the study of adsorption in HSE06+D4 (starting from r²SCAN+rVV10's structures) gives the Bi$_{2}$SeS$_{2}$(100) surface in No. 62 (slab: large) an E$_{ads}$ of CO (HSE06+D4) of -0.11 eV.

the study of adsorption in HSE06+D4 (starting from r²SCAN's structures) gives the Sr$_{2}$SnSe$_{3}$F$_{2}$(011) surface in No. 62 an E$_{ads}$ of CO (HSE06+D4) of -0.35 eV.

the study of adsorption in HSE06+D4 (starting from r²SCAN+D4's structures) predicts that the (10$\bar{1}$4) surface plane of AgBiS$_{2}$ (silver bismuth sulfide) in No. 166 has an E$_{ads}$ of CO (HSE06+D4) of -0.29 eV.

the study of adsorption in HSE06+D4 (starting from r²SCAN+rVV10's structures) predicts that the (001) surface of RaAg2GeS4 in I-42m has an E$_{ads}$ of CO (HSE06+D4) of -0.35 eV.